At the DFT-r2SCAN level, TiMnIr2 (Fm-3m) shows an orbital-resolved DOS at EF for Ti 3d (eV⁻¹ per Ti atom) of 0.20, an orbital-resolved DOS at EF for Mn 3d (eV⁻¹ per Mn atom) of 0.069 and an orbital-resolved DOS at EF for Ir 5d (eV⁻¹ per Ir atom) of 0.066.